Calculated properties

tetragonal ScCoGa5 [P4/mmm]
functional: r2SCAN, for the best-conducting or the mean polarisation
remark: above a zero of ε1 at 1.25 eV that is too damped to count
first plasmon energy E_p (best-conducting or mean polarisation): 15.03 eV

hexagonal SmCuSn [P63/mmc]
functional: r2SCAN, for the best-conducting or the mean polarisation
remark: above a zero of ε1 at 0.60 eV that is too damped to count
first plasmon energy E_p (best-conducting or mean polarisation): 13.37 eV

NbRhGe [Pnma]
functional: r2SCAN, for the best-conducting or the mean polarisation
remark: above a zero of ε1 at 0.14 eV that is too damped to count
first plasmon energy E_p (best-conducting or mean polarisation): 21.78 eV

tetragonal Zr2CuSb3 [P-4m2]
functional: r2SCAN+rVV10, for the best-conducting or the mean polarisation
remark: above a zero of ε1 at 1.25 eV that is too damped to count
first plasmon energy E_p (best-conducting or mean polarisation): 16.94 eV

B2 ScCu
functional: r2SCAN+rVV10, for the best-conducting or the mean polarisation
remark: above a zero of ε1 at 2.38 eV that is too damped to count
first plasmon energy E_p (best-conducting or mean polarisation): 13.07 eV

orthorhombic Ca2InN [Cmcm], wavelength: 633, thickness: 10
functional: PBEsol, for the best-conducting or the mean polarisation
remark: above a zero of ε1 at 0.37 eV that is too damped to count
first plasmon energy E_p (best-conducting or mean polarisation): 10.80 eV

rhombohedral Ni3C (nickel carbide) [R-3c]
functional: r2SCAN, for the best-conducting or the mean polarisation
remark: above a zero of ε1 at 1.98 eV that is too damped to count
first plasmon energy E_p (best-conducting or mean polarisation): 10.66 eV

monoclinic Ni3Pt2B2 [C2/m]
functional: r2SCAN, for the best-conducting or the mean polarisation
remark: above a zero of ε1 at 3.31 eV that is too damped to count
first plasmon energy E_p (best-conducting or mean polarisation): 22.33 eV

orthorhombic HfMoAl [Amm2]
functional: r2SCAN, for the best-conducting or the mean polarisation
remark: above a zero of ε1 at 1.51 eV that is too damped to count
first plasmon energy E_p (best-conducting or mean polarisation): 20.37 eV

tetragonal Sc2FeAl4Si2 [I4/mmm]
functional: r2SCAN, for the best-conducting or the mean polarisation
remark: above a zero of ε1 at 0.72 eV that is too damped to count
first plasmon energy E_p (best-conducting or mean polarisation): 16.50 eV

trigonal Ba7Al13 [P-3m1]
functional: r2SCAN, for the best-conducting or the mean polarisation
remark: above a zero of ε1 at 1.16 eV that is too damped to count
first plasmon energy E_p (best-conducting or mean polarisation): 10.82 eV

HfTiSb [Pnma]
functional: r2SCAN, for the best-conducting or the mean polarisation
remark: above a zero of ε1 at 0.51 eV that is too damped to count
first plasmon energy E_p (best-conducting or mean polarisation): 18.55 eV

monoclinic Sr4Ir3C5 [C2/m]
functional: r2SCAN, for the best-conducting or the mean polarisation
first plasmon energy E_p (best-conducting or mean polarisation): 1.51 eV

tetragonal Pt4Si [P4/nmm]
functional: r2SCAN, for the best-conducting or the mean polarisation
remark: above a zero of ε1 at 7.05 eV that is too damped to count
first plasmon energy E_p (best-conducting or mean polarisation): 19.23 eV

NiAs-type CrSb [P63/mmc]
functional: r2SCAN, for the best-conducting or the mean polarisation
remark: above a zero of ε1 at 0.98 eV that is too damped to count
first plasmon energy E_p (best-conducting or mean polarisation): 16.97 eV

cubic TiPtZn2 [Fm-3m], wavelength: 300, thickness: 10
functional: PBEsol, for the best-conducting or the mean polarisation
remark: above a zero of ε1 at 0.61 eV that is too damped to count
first plasmon energy E_p (best-conducting or mean polarisation): 14.99 eV

ScNi4P3 [P4/mmm]
functional: r2SCAN, for the best-conducting or the mean polarisation
remark: above a zero of ε1 at 1.55 eV that is too damped to count
first plasmon energy E_p (best-conducting or mean polarisation): 20.55 eV

tetragonal Tc2Fe3Si [I41/amd]
functional: r2SCAN, for the best-conducting or the mean polarisation
remark: above a zero of ε1 at 0.38 eV that is too damped to count
first plasmon energy E_p (best-conducting or mean polarisation): 19.74 eV

2H-tantalum ditelluride [P63/mmc]
functional: r2SCAN, for the best-conducting or the mean polarisation
remark: above a zero of ε1 at 0.63 eV that is too damped to count
first plasmon energy E_p (best-conducting or mean polarisation): 18.90 eV

Pd2InTe [P-6m2], wavelength: 633, thickness: 10
functional: PBEsol, for the best-conducting or the mean polarisation
remark: above a zero of ε1 at 1.63 eV that is too damped to count
first plasmon energy E_p (best-conducting or mean polarisation): 13.89 eV

orthorhombic Ti2AlSi3 [Amm2], wavelength: 300, thickness: 10
functional: PBEsol, for the best-conducting or the mean polarisation
remark: above a zero of ε1 at 0.86 eV that is too damped to count
first plasmon energy E_p (best-conducting or mean polarisation): 18.18 eV

orthorhombic Cu5As [Cmmm]
functional: r2SCAN+rVV10, for the best-conducting or the mean polarisation
first plasmon energy E_p (best-conducting or mean polarisation): 16.74 eV

monoclinic Er2Mo2C3 [C2/m]
functional: r2SCAN, for the best-conducting or the mean polarisation
remark: above a zero of ε1 at 2.88 eV that is too damped to count
first plasmon energy E_p (best-conducting or mean polarisation): 18.19 eV

orthorhombic Ti5Ir [Cmmm]
functional: r2SCAN+D4, for the best-conducting or the mean polarisation
remark: above a zero of ε1 at 0.56 eV that is too damped to count
first plasmon energy E_p (best-conducting or mean polarisation): 10.05 eV

Ni3AlO6 [P-3m1]
functional: r2SCAN, for the best-conducting or the mean polarisation
remark: above a zero of ε1 at 0.16 eV that is too damped to count
first plasmon energy E_p (best-conducting or mean polarisation): 21.74 eV

Sn5SbTe4 [I4/mmm]
functional: r2SCAN, for the best-conducting or the mean polarisation
remark: above a zero of ε1 at 0.39 eV that is too damped to count
first plasmon energy E_p (best-conducting or mean polarisation): 14.82 eV

tetragonal Ho2Mg [I4/mmm]
functional: r2SCAN+rVV10, for the best-conducting or the mean polarisation
remark: above a zero of ε1 at 1.66 eV that is too damped to count
first plasmon energy E_p (best-conducting or mean polarisation): 12.15 eV

monoclinic Hf2Ta2C3 [C2/m]
functional: r2SCAN, for the best-conducting or the mean polarisation
remark: above a zero of ε1 at 1.15 eV that is too damped to count
first plasmon energy E_p (best-conducting or mean polarisation): 21.83 eV

trigonal NiAuGe2 [P-3m1]
functional: r2SCAN, for the best-conducting or the mean polarisation
first plasmon energy E_p (best-conducting or mean polarisation): 17.78 eV

triclinic Zr5C4 [P-1]
functional: r2SCAN, for the best-conducting or the mean polarisation
remark: above a zero of ε1 at 0.80 eV that is too damped to count
first plasmon energy E_p (best-conducting or mean polarisation): 16.68 eV

tetragonal TiIr3Al2 [P4/mmm]
functional: r2SCAN, for the best-conducting or the mean polarisation
remark: above a zero of ε1 at 1.20 eV that is too damped to count
first plasmon energy E_p (best-conducting or mean polarisation): 7.57 eV

rhombohedral FeCo5Ga4 [R-3m], wavelength: 555, thickness: 200
functional: r2SCAN, for the best-conducting or the mean polarisation
remark: above a zero of ε1 at 1.41 eV that is too damped to count
first plasmon energy E_p (best-conducting or mean polarisation): 18.20 eV